Calculated properties

formula & system & theory & remark & isotropic ⁹¹Zr hyperfine coupling a [MHz] \\
\hline
monoclinic ZrO2 & N at the O position paired with Al at the Zr position, charge -1, spin 1/2, on the O site with 3 Zr at a mean 2.09 Å, about C1 symmetry, nucleus: Zr with 6 O at 2.04 to 2.29 Å and 1 N at 2.20 Å, 2.2 Å from the atom with the most spin & HSE & this charge is never the stable one; the isotropic part is numerically unsure by about 3 MHz; the isotropic part lacks core polarization & 16.2 \\